{"formula": "Al4Ni2CoIr", "sg": "No. 38", "xc": "PBEsol", "density of states within about 0.2 eV of the Fermi level [states/eV per atom]": 0.463, "spin polarisation near the Fermi level [%]": -5.94, "largest spin moment on one atom [μB]": 0.291}
{"formula": "Sn2As2Se5", "sg": "No. 164", "xc": "rev-vdW-DF2", "elastic constant C44 [GPa]": 38.03, "Poisson's ratio (Hill average)": 0.242}
{"formula": "C6H15Cl3CuN2O", "sg": "No. 33", "case": "at 1.5 gigapascals", "xc": "rVV10", "remark": "without LO-TO splitting", "highest zone-center phonon [cm⁻¹]": 3230}
{"formula": "GaSbO4", "sg": "C2/m", "xc": "r2SCAN", "volume [Å³ per atom]": 12.4}